| Crystal | Symmetry | Theory | Remark | Energy of mixing from NbTi2Te6 and NbTi2Se6 in the C2/m structure [meV/atom] |
|---|---|---|---|---|
| NbTi2Te2Se4 | C2/m | HSE06 hybrid DFT | doubtful: it includes the strain energy of another functional's geometry | 6.110 |
| Nb1 Se1 Te5 Ti2 | Cm, #8 | SevenNet-0 (machine-learned potential) | doubtful: it includes the strain energy of another functional's geometry | -10.49 |